Computed values

We ran DFT-LDA on α-In2Se3-type In2S2Se QL, atomic order S-In-S-In-Se (bottom first) (the polar form is the one with its fourfold metal below, in a form that is polar, but stacked as AbBaC, on the polar form's lattice) (remark: not checked against measurements) and found that its ΔE_tot w.r.t. the polar polymorph is 8.27 meV per 5-atom cell. When an α-In2Se3-type monolayer of Al2S2Se (S-Al-S-Al-Se from the bottom) (the polar form is the one with its fourfold metal below, in a form with sixfold metals and the middle anion centred (AbCaB), on the polar form's lattice) is calculated with DFT-LDA (remark: not checked against measurements), the ΔE_tot w.r.t. the polar polymorph is 198.71 meV per 5-atom cell. When a single layer of Ga2Se3 adopting an α-In2Se3-type lattice (in a form with both metals fourfold, on the polar form's lattice) is calculated with GGA-PBEsol (remark: not checked against measurements), the ΔE_tot w.r.t. the polar polymorph is 80.33 meV per 5-atom cell. We ran DFT-LDA on a monolayer of AlInSe3 adopting the α-In2Se3 structure, layer sequence Se–In–Se–Al–Se from top to bottom (the polar form is the one with its fourfold metal below, in a form with sixfold metals and the middle anion off-centre, on its own relaxed lattice) (remark: not checked against measurements) and found that its ΔE_tot w.r.t. the polar polymorph is -16.02 meV per 5-atom cell.